At the optB86b-vdW level, the (100) surface of BaFeCoAs2 (I-4m2) (7.8 Å film) (remark: doubtful: it includes the strain energy of another functional's geometry) shows a surface energy per unit area of 1.31 J/m^2.
When the (110) surface of GaP (F-43m) is measured, the surface energy is 1.9 J/m² (zinc-blende, (110) face). According to PBEsol, the (110) surface of zinc-blende GaP (F-43m) (15.4 Å film) has a surface energy per unit area of 0.88 J/m^2.
When VC (Fm-3m) is measured, the mean surface energy is 1.35 J/m². According to revPBE, a rock salt VC(001) slab (6.2-Å-thick slab) (remark: doubtful: it includes the strain energy of another functional's geometry) has a surface energy per unit area of 1.01 J/m^2.
At the LDA level, a CaBe2Ge2(100) slab (P4/nmm) (8.1-Å-thick slab) (remark: doubtful: it includes the strain energy of another functional's geometry) shows a surface energy per unit area of 1.34 J/m^2.